Pt₃Ti₂ZrSi₃ (No. 156) (+2% biaxial strain in the (0001) plane, other dimensions held) was studied in r²SCAN, where its strain energy equals 16.98 meV atom⁻¹ and its mean in-plane normal stress in the tension-positive convention equals 7.393 GPa.